Simulation summary

Calculations on the point defect Cl$_{S}$ in triclinic Ge$_{4}$SSe$_{3}$ (P$\bar{1}$) (alloy with ordered site occupancies, growth conditions best suited to forming the defect, μ_Cl − μ_Cl(elemental) = -1.44 eV, μ_S − μ_S(elemental) = -0.6 eV) with r²SCAN+rVV10 with HSE06 band edges (remark: not checked against measurements) yield a formation energy at the VBM for charge state +1 of 0.12 eV and a formation energy with the Fermi level at midgap of 0.85 eV.

Calculations on the point defect Ni$_{Si}$ in tetragonal GeSi$_{3}$ (P$\bar{4}$m2) (chemically ordered alloy, 1c position with a first shell of 4 Si at a mean radius of 2.36 Å, growth most favourable to this defect, μ − μ$_{element}$ = -1.05 eV for Ni and 0 eV for Si) with r²SCAN with HSE06 band edges (remark: an unsure finite-size correction; not checked against measurements) yield a formation energy at the VBM for charge state -3 of 6.00 eV.

With HSE06, we obtain for the point defect Ru$_{La}$ in hexagonal La$_{2}$O$_{3}$ (P$\bar{3}$m1) (using elemental reference phases for the atomic chemical potentials) (remark: a hybrid suits this metal reservoir poorly; not checked against measurements) a formation energy at the VBM for charge state -2 of 14.32 eV and a formation energy at the VBM for charge state -3 of 18.56 eV.

With r²SCAN+rVV10 with HSE06 band edges + a hydrogenic model with r²SCAN's band mass, we obtain for the point defect Al$_{i}$ in 2H-MoSe$_{2}$ (P6$_{3}$/mmc) (at the chemical-potential limit giving the lowest formation energy, Δμ(Al) = -0.82 eV (elemental reference)) (remark: a lower state may be missing; not checked against measurements) a formation energy at the VBM for charge state 0 of 3.14 eV.

Calculations on the point defect Cr$_{Si}$ in sinoite (N$_{2}$OSi$_{2}$) (dopant-favourable growth limit, (Δμ_Cr, Δμ_Si) = (-0.72, -1.69) eV with respect to the elements) with r²SCAN with HSE06 band edges (remark: an unsure finite-size correction; not checked against measurements) yield a formation energy at the VBM for charge state -3 of 17.54 eV and a formation energy at the VBM for charge state -4 of 23.98 eV.

With r²SCAN+rVV10 with HSE06 band edges, we obtain for the point defect Sb$_{Se}$ in gamma-InSe (substitutional 3a site bonded to 3 In, mean bond length at the site 2.65 Å, chemical-potential limit that minimises the formation energy, μ_Sb − μ_Sb(elemental) = -0.41 eV, μ_Se − μ_Se(elemental) = -1.31 eV) (remark: not checked against measurements) a formation energy at the VBM for charge state 0 of 1.36 eV, a formation energy at the VBM for charge state -1 of 1.51 eV and a formation energy with the Fermi level at midgap of 0.93 eV.

Calculations on interstitial K in bixbyite In2O3 (Ia-3) (in the growth that favours it most, with chemical potentials relative to the elements of -1.11 eV for K) with r²SCAN with HSE06 band edges (remark: a lower state may be missing; not checked against measurements) yield a formation energy at the VBM for charge state +1 of 1.14 eV and a formation energy with the Fermi level at midgap of 2.45 eV.

Calculations on the point defect As$_{O}$ in alpha-Al$_{2}$O$_{3}$ (dopant-favourable growth limit, (Δμ_As, Δμ_O) = (0, -4.68) eV with respect to the elements) with r²SCAN with HSE06 band edges (remark: not checked against measurements) yield a formation energy at the VBM for charge state +2 of 1.02 eV, a formation energy at the VBM for charge state +1 of 4.18 eV, a formation energy at the VBM for charge state 0 of 7.96 eV, a formation energy at the VBM for charge state -1 of 12.79 eV and a formation energy with the Fermi level at midgap of 7.96 eV.

With r²SCAN with HSE06 band edges, we obtain for the point defect Co$_{Ga}$ in monoclinic Al$_{7}$GaN$_{8}$ (Cm) (alloy with ordered site occupancies, growth conditions best suited to forming the defect, μ_Co − μ_Co(elemental) = -0.12 eV, μ_Ga − μ_Ga(elemental) = -0.27 eV) (remark: not checked against measurements) a formation energy at the VBM for charge state +2 of 0.98 eV, a formation energy at the VBM for charge state +1 of 1.46 eV, a formation energy at the VBM for charge state 0 of 2.58 eV, a formation energy at the VBM for charge state -1 of 5.01 eV, a formation energy at the VBM for charge state -2 of 10.33 eV and a formation energy with the Fermi level at midgap of 2.39 eV.

Calculations on the point defect Ni$_{B}$ in zinc blende BN (dopant-favourable growth limit, (Δμ_Ni, Δμ_B) = (0, -1.6) eV with respect to the elements) with r²SCAN with HSE06 band edges (remark: a lower state may be missing; not converged with the cell's size; the defect may not keep this charge in a larger cell; an unsure finite-size correction; not checked against measurements) yield a formation energy at the VBM for charge state +3 of 5.10 eV.

Calculations on interstitial Au in 4H-SiC (P63mc) (with the pure elements as reservoirs) with HSE06 (remark: a lower state may be missing; the guest may have taken a host atom's site; not checked against measurements) yield a formation energy at the VBM for charge state +2 of 7.73 eV.

Calculations on the point defect As$_{Se}$ in cadmoselite (CdSe) (dopant-favourable growth limit, (Δμ_As, Δμ_Se) = (-0.1, -1.26) eV with respect to the elements) with r²SCAN+rVV10 with HSE06 band edges (remark: the defect may not keep this charge in a larger cell; an unsure finite-size correction; not checked against measurements) yield a formation energy at the VBM for charge state +5 of 1.49 eV and a formation energy at the VBM for charge state +4 of 1.44 eV.

Calculations on the point defect In$_{Si}$ in tetragonal HfO$_{4}$Si (I4$_{1}$/amd) (dopant-favourable growth limit, (Δμ_In, Δμ_Si) = (-2.98, -7.1) eV with respect to the elements) with r²SCAN with HSE06 band edges + a polaron self-interaction correction (remark: not converged with the cell's size; not checked against measurements) yield a formation energy at the VBM for charge state 0 of 4.63 eV.

With r²SCAN with HSE06 band edges, we obtain for interstitial Ru in HfO2 (Pca21) (in the growth that favours it most, with chemical potentials relative to the elements of 0 eV for Ru) (remark: a lower state may be missing; the defect may not keep this charge in a larger cell; an unsure finite-size correction; not checked against measurements) a formation energy at the VBM for charge state +6 of -3.40 eV.

With r²SCAN with HSE06 band edges, we obtain for interstitial Cu in ferroelectric LiNbO3 (R3c) (in the growth that favours it most, with chemical potentials relative to the elements of 0 eV for Cu) (remark: a lower state may be missing; the guest may have taken a host atom's site; not checked against measurements) a formation energy at the VBM for charge state +4 of -7.16 eV, a formation energy at the VBM for charge state +3 of -6.37 eV, a formation energy at the VBM for charge state +2 of -4.40 eV, a formation energy at the VBM for charge state +1 of -1.47 eV and a formation energy with the Fermi level at midgap of 0.63 eV.

Calculations on the point defect Cr$_{i}$ in monoclinic Al$_{7}$InN$_{8}$ (Cm) (chemically ordered alloy, μ_Cr − μ_Cr(element) = -1.55 eV) with r²SCAN with HSE06 band edges (remark: a lower state may be missing; not checked against measurements) yield a formation energy at the VBM for charge state +1 of 4.93 eV and a formation energy at the VBM for charge state 0 of 9.04 eV.